Computed values

transition-state theory on r2SCAN+rVV10 gives the reaction OH* + PhSH → SPh* + H2O (PhSH = benzenethiol) on methyl-terminated amorphous SiO<sub>2</sub> with residual OH (2.8 Si-CH<sub>3</sub> and 1.4 OH per nm²), a model of SiOCH (supercell area 1.45 nm², p<sub>gas</sub> = 10 Pa) (remark: this method missed its lab check on sticking probabilities; one patch of a glass that a learned potential made; the slab may have a lower form) an Arrhenius activation energy for reaction from the adsorbed state (250 °C) of 1.76 eV, a log10(ν / s⁻¹) of the reaction out of the adsorbed state at 250 °C of 11.8, a log10 of the rate constant from the adsorbed state in s⁻¹ at 250 °C of -5.2, a log10 k<sub>r</sub> (reverse reaction, k<sub>r</sub> in s⁻¹) at 250 °C of 4.0 and a log10 of the reaction probability per impingement at T = 250 °C of -15.6.